compound & space group & case & functional & remark & result \\
\hline
Au3 V1 & Pm$\bar{3}$m & - & PBEsol & - & lowest optical phonon at the zone centre (negative if imaginary) 81.49 cm⁻¹ \\
Hf1 N3 Sc2 & P$\bar{3}$m1 & - & PET-OMAD-S (machine-learned potential) & - & lowest optical phonon at the zone centre (negative if imaginary) 142.3 cm⁻¹ \\
Co1 Ge2 V5 & P$\bar{4}$m2 & - & MACE-MPA-0 (machine-learned potential) & - & lowest optical phonon at the zone centre (negative if imaginary) 114.0 cm⁻¹ \\
Mn2Ru2PdPt5Ni6 & Fmm2 & - & PET-OMat-S (machine-learned potential) & - & lowest optical phonon at the zone centre (negative if imaginary) 60.27 cm⁻¹ \\
Nb4 Ta3 W2 & P$\bar{3}$m1 & - & PET-OMat-S (machine-learned potential) & - & lowest optical phonon at the zone centre (negative if imaginary) 75.32 cm⁻¹ \\
Au3 Cu2 & P$\bar{3}$m1 & - & EAM (force field) & - & lowest optical phonon at the zone centre (negative if imaginary) 56.08 cm⁻¹ \\
Al1 As1 H1 Rb1 & P6$_3$mc & - & PET-OMAD-S (machine-learned potential) & - & lowest optical phonon at the zone centre (negative if imaginary) 56.64 cm⁻¹ \\
Al1 In3 P2 Sb2 & P3m1 & - & PET-OMAD-S (machine-learned potential) & - & lowest optical phonon at the zone centre (negative if imaginary) 24.32 cm⁻¹ \\
Al1 H6 Li1 Tl2 & Fm$\bar{3}$m & - & LDA & - & lowest optical phonon at the zone centre (negative if imaginary) 50.03 cm⁻¹; onset of strong absorption (10 per μm) 2.718 eV; reflectance at 589 nm 31.09 %; refractive index at 589 nm 3.515; extinction coefficient at 589 nm 0.134; refractive index at 193 nm 0.961 \\
Cd1 Pt5 Si1 & P4/mmm & - & HSE06 & - & lowest optical phonon at the zone centre (negative if imaginary) 60.00 cm⁻¹ \\
Ge5 N8 Sn1 & F$\bar{4}$3m & - & PBEsol & - & lowest optical phonon at the zone centre (negative if imaginary) 148.7 cm⁻¹; mean electronic relative permittivity 7.324; long-wavelength refractive index (mean over directions) 2.706; birefringence (extraordinary less ordinary index) 0.000 \\
In9GaPb2 & P4/mmm & - & PET-OMat-S (machine-learned potential) & doubtful: it relaxed to a cell whose proportions differ from the given one's by over 8% & lowest optical phonon at the zone centre (negative if imaginary) 13.01 cm⁻¹ \\
TiNi4Ge5 & P4/mmm & - & PET-OMat-S (machine-learned potential) & - & lowest optical phonon at the zone centre (negative if imaginary) -25.91 cm⁻¹ \\
Ba1 O2 Y2 & I4/mmm & - & SevenNet-l3i5 (machine-learned potential) & doubtful: it relaxed to a cell whose proportions differ from the given one's by over 8% & lowest optical phonon at the zone centre (negative if imaginary) 62.34 cm⁻¹ \\
C4F12O5Sb2 & C2/c & at 3 GPa & HSE06+D3(BJ) & - & lowest optical phonon at the zone centre (negative if imaginary) 36.75 cm⁻¹ \\
Cd3 Hg2 Te6 Zn1 & P3m1 & - & Stillinger-Weber (force field) & - & lowest optical phonon at the zone centre (negative if imaginary) 21.32 cm⁻¹ \\
As2 Ce1 Ru2 & I4/mmm & - & PET-OMat-S (machine-learned potential) & - & lowest optical phonon at the zone centre (negative if imaginary) 89.92 cm⁻¹ \\
Ir1 Pd8 & I4/mmm & - & SevenNet-0 (machine-learned potential) & - & lowest optical phonon at the zone centre (negative if imaginary) 77.76 cm⁻¹ \\
C$_4$H$_3$Cl$_2$NS & P2$_1$/c & under an applied pressure of 6 GPa & HSE06+D3(BJ) & - & lowest optical phonon at the zone centre (negative if imaginary) 28.53 cm⁻¹ \\
La1 Li1 S1 Sr1 Te2 & Cmcm & - & PET-OMAD-S (machine-learned potential) & - & lowest optical phonon at the zone centre (negative if imaginary) 46.72 cm⁻¹ \\
In3 Ti5 & Cmmm & - & PET-OMAD-S (machine-learned potential) & - & lowest optical phonon at the zone centre (negative if imaginary) 93.95 cm⁻¹ \\
Ca2HgC3N6 & C2/m & - & PET-OMAD-S (machine-learned potential) & - & lowest optical phonon at the zone centre (negative if imaginary) -52.10 cm⁻¹ \\
Ba1 Ge1 Li2 O4 & I$\bar{4}$2m & - & MACE-MPA-0 (machine-learned potential) & - & lowest optical phonon at the zone centre (negative if imaginary) 135.7 cm⁻¹ \\
Hg1 S3 Te1 Zn3 & R3m & - & Stillinger-Weber (force field) & - & lowest optical phonon at the zone centre (negative if imaginary) 40.91 cm⁻¹ \\
AgF2H & R-3m & at 8 GPa & PBEsol & - & lowest optical phonon at the zone centre (negative if imaginary) 48.69 cm⁻¹; mean electronic relative permittivity 3.573; long-wavelength refractive index (mean over directions) 1.890 \\
Fe2Co3PtNi2 & Cmmm & - & LDA & - & lowest optical phonon at the zone centre (negative if imaginary) 128.0 cm⁻¹ \\
C1 N4 Nb1 Ti4 & R3m & - & MACE-MPA-0 (machine-learned potential) & - & lowest optical phonon at the zone centre (negative if imaginary) 110.7 cm⁻¹ \\
B1 H2 N1 & P4$_3$2$_1$2 & under an applied pressure of 1 GPa & PET-MAD-S 1.6+D3(BJ) (machine-learned potential) & - & lowest optical phonon at the zone centre (negative if imaginary) 58.99 cm⁻¹ \\
Ta4MoIr3 & I4/mmm & - & PBEsol & - & lowest optical phonon at the zone centre (negative if imaginary) -95.42 cm⁻¹ \\
KIrSe2 & P-3m1 & - & GAM & - & lowest optical phonon at the zone centre (negative if imaginary) 88.26 cm⁻¹ \\
Cu4 Hf1 Sc5 & P4/mmm & - & PET-OMat-S (machine-learned potential) & - & lowest optical phonon at the zone centre (negative if imaginary) 51.39 cm⁻¹ \\
LaAuAg & I4mm & - & MACE-MPA-0 (machine-learned potential) & - & lowest optical phonon at the zone centre (negative if imaginary) 56.74 cm⁻¹ \\